DFT results

compound  case  method  remark  core-level Ta 4f7/2 binding energy (from the Fermi level, calibrated to one measured line) [eV]  core-level Ta 4f7/2 binding-energy shift (relative to the substrate's own line) [eV]
bare Ta(110)  surface Ta atom (bonded to 2 H and 10 Ta, and to 2 C of the adsorbate; 0.2 Å above the adsorbate-free surface's top heavy atom) beside reacted MgCp2 (split into C10H8Mg (on Ta) and 2 × H (on Ta)), coverage 0.81 per nm²  RPBE ΔSCF on r2SCAN+rVV10 geometries  its lab check passed, but had no case like this; other products may be lower  22.35  0.78